First-principles data

clean Ag(111), surface Ag atom (bonded to 9 Ag, and to Zn of the adsorbate; level with the adsorbate-free surface's top heavy atom; one of 3 alike) beside the adsorbed product of the step ZnEt2 → ZnEt* + Et*, at a coverage of 0.87/nm² by r2SCAN+rVV10 (remark: the product may have lower forms) -> shortest bond length Ag-Ag 2.87 Å, longest bond length Ag-Ag 2.94 Å, bond length Ag-Zn (to the adsorbate) 2.64 Å